Computed values

Y3Zr4 in P63/m by r²SCAN (remark: metallic, and in good metals electrons carry most of the heat) => bulk over shear modulus 2.00, longitudinal sound speed 4.40 km/s, transverse sound speed 2.41 km/s, mean sound speed 2.69 km/s, Debye temperature 266 K, minimum lattice thermal conductivity 0.57 W/(m K)
SnRuS in P2$_1$/c by r²SCAN (remark: metallic, and in good metals electrons carry most of the heat) => bulk over shear modulus 2.33, longitudinal sound speed 5.12 km/s, transverse sound speed 2.68 km/s, mean sound speed 2.99 km/s, Debye temperature 335 K, minimum lattice thermal conductivity 0.82 W/(m K)
CaPd$_4$ZnSn$_2$ in R-3m by r²SCAN (remark: metallic, and in good metals electrons carry most of the heat) => bulk over shear modulus 2.65, longitudinal sound speed 3.60 km/s, transverse sound speed 1.81 km/s, mean sound speed 2.02 km/s, Debye temperature 229 K, minimum lattice thermal conductivity 0.58 W/(m K)
CoU$_2$S$_5$ in C2/c by r²SCAN => bulk over shear modulus 2.19, longitudinal sound speed 4.10 km/s, transverse sound speed 2.18 km/s, mean sound speed 2.44 km/s, Debye temperature 269 K, minimum lattice thermal conductivity 0.64 W/(m K)
ordered VW$_{0.25}$Mo$_{0.75}$ in Pmmm by r²SCAN (remark: metallic, and in good metals electrons carry most of the heat) => bulk over shear modulus 3.66, longitudinal sound speed 5.81 km/s, transverse sound speed 2.60 km/s, mean sound speed 2.93 km/s, Debye temperature 360 K, minimum lattice thermal conductivity 1.0 W/(m K)
Sc$_5$Zr$_5$As$_6$ in Amm2 by r²SCAN (remark: metallic, and in good metals electrons carry most of the heat) => bulk over shear modulus 1.70, longitudinal sound speed 5.82 km/s, transverse sound speed 3.34 km/s, mean sound speed 3.71 km/s, Debye temperature 411 K, minimum lattice thermal conductivity 0.96 W/(m K)
H$_3$PO$_4$ in P2$_1$/c by r²SCAN+rVV10 => bulk over shear modulus 1.41, longitudinal sound speed 4.28 km/s, transverse sound speed 2.58 km/s, mean sound speed 2.86 km/s, Debye temperature 402 K, minimum lattice thermal conductivity 1.2 W/(m K)
MgPd$_4$Ga$_3$ in R-3m by r²SCAN (remark: metallic, and in good metals electrons carry most of the heat) => bulk over shear modulus 3.46, longitudinal sound speed 4.58 km/s, transverse sound speed 2.09 km/s, mean sound speed 2.36 km/s, Debye temperature 286 K, minimum lattice thermal conductivity 0.81 W/(m K)
ZnCoP$_2$O$_7$ in P-1 by r²SCAN+U => bulk over shear modulus 1.53, longitudinal sound speed 6.02 km/s, transverse sound speed 3.56 km/s, mean sound speed 3.94 km/s, Debye temperature 531 K, minimum lattice thermal conductivity 1.5 W/(m K)
ordered In$_{0.25}$Al$_{0.75}$Te in P6$_3$mc by r²SCAN+rVV10 => bulk over shear modulus 1.62, longitudinal sound speed 3.15 km/s, transverse sound speed 1.83 km/s, mean sound speed 2.04 km/s, Debye temperature 190 K, minimum lattice thermal conductivity 0.37 W/(m K)
Zr$_2$NiSi$_3$ in Fmmm by r²SCAN (remark: metallic, and in good metals electrons carry most of the heat) => bulk over shear modulus 1.59, longitudinal sound speed 7.10 km/s, transverse sound speed 4.15 km/s, mean sound speed 4.60 km/s, Debye temperature 546 K, minimum lattice thermal conductivity 1.4 W/(m K)
CePtGa in Pnma by r²SCAN (remark: metallic, and in good metals electrons carry most of the heat) => bulk over shear modulus 3.61, longitudinal sound speed 3.58 km/s, transverse sound speed 1.61 km/s, mean sound speed 1.81 km/s, Debye temperature 197 K, minimum lattice thermal conductivity 0.50 W/(m K)